{"compound": "amorphous phase of InGaZnO4 (3 K/ps quench)", "system": "Ga atom (bonded to 4 O; 3.17 Å from the defect) at an O vacancy holding two H (charge 0; as two H on metals; the missing O was bonded to 1 In, 1 Ga and 2 Zn; nearest metals Ga at 1.9 Å, Zn at 2.2 Å, In at 2.4 Å, Zn at 2.5 Å and Ga at 3.5 Å)", "method": "r2SCAN meta-GGA", "remark": "such values missed their lab check; a learned potential made the glass", "NQCC C_Q for Ga-71 [MHz]": 13.3, "EFG asymmetry parameter η": 0.24}
{"compound": "amorphous In-Ga-Zn oxide (In:Ga:Zn = 1:1:2)", "system": "Ga atom (bonded to 4 O at 1.78 to 1.95 Å), defect-free, quenched sample 6", "method": "HSE06 on r2SCAN geometries", "remark": "such values missed their lab check; a learned potential made the glass", "NQCC C_Q for Ga-71 [MHz]": 25.4}
{"compound": "amorphous In-Ga-Zn-O (In:Ga:Zn = 3:1:2)", "system": "Ga atom (bonded to 4 O; 3.41 Å from the defect) at interstitial H (charge -1; as a hydroxyl; nearest metals In at 2.7 Å, In at 2.8 Å, In at 2.8 Å, Ga at 2.9 Å and Zn at 3.3 Å)", "method": "r2SCAN meta-GGA", "remark": "such values missed their lab check; a learned potential made the glass; it may ionize in a larger cell; metals trap two of the electrons, and in HSE06 such forms are almost never as stable as charge +1", "NQCC C_Q for Ga-71 [MHz]": -12.3, "EFG asymmetry parameter η": 0.57}
{"compound": "amorphous In-Ga-Zn-O (In:Ga:Zn = 1:3:2)", "system": "Ga atom (bonded to 4 O at 1.84 to 1.89 Å), melt-quench model no. 1, without defects", "method": "LAK on r2SCAN geometries", "remark": "such values missed their lab check; a learned potential made the glass", "NQCC C_Q for Ga-71 [MHz]": -11.1}
{"compound": "amorphous Ga2O3", "system": "Ga atom (bonded to 5 O; 3.75 Å from the defect) at interstitial H (charge +1; as a hydroxyl; nearest metals Ga at 2.4 Å, Ga at 2.5 Å, Ga at 2.7 Å, Ga at 3.1 Å and Ga at 3.3 Å)", "method": "r2SCAN meta-GGA", "remark": "such values missed their lab check; a learned potential made the glass; includes a lasting rearrangement of the glass; the sign means little, as η is near 1", "NQCC C_Q for Ga-71 [MHz]": -17.3, "EFG asymmetry parameter η": 0.96}
{"compound": "amorphous Ga-Zn mixed oxide with a molar Ga-to-Zn ratio of 1:1", "system": "Ga atom (bonded to 3 O; to 4 O without the defect; 2.52 Å from the defect) at an O vacancy (charge +2; the missing O was bonded to 2 Ga and 2 Zn; nearest metals Ga at 2.5 Å, Zn at 2.6 Å, Zn at 3.0 Å, Ga at 3.1 Å and Zn at 3.1 Å)", "method": "LAK on r2SCAN geometries", "remark": "such values missed their lab check; a learned potential made the glass", "NQCC C_Q for Ga-71 [MHz]": 61.3}